First-principles data

DFT-r2SCAN run on Ba2Cs2O3 in R-3m finished: shear elastic modulus = 10 GPa, Young's modulus = 25 GPa
DFT-r2SCAN run on Ir10FeB3 in Fm-3m finished: bulk modulus B0 = 323 GPa
r2SCAN+U run on Fe2YBaO5 in Pmma finished: net spin moment = 0.00 Bohr magnetons per atom
DFT-HSE06 run on pyrochlore lanthanum hafnate in Fd-3m finished: calculated smallest direct band-gap energy Eg,dir = 5.98 eV